{"compound": "Ra₅N₃", "space_group": "R-3m, rhombohedral", "system": "(0001) surface", "method": "r²SCAN", "remark": "on the second side of (0001), C next to Ra, H to N and Ra", "ΔE‡_diss from CH₄(g) (r²SCAN) [eV]": 0.68, "r²SCAN transition state energy for dissociative chemisorption of CH₄ [eV]": 0.68}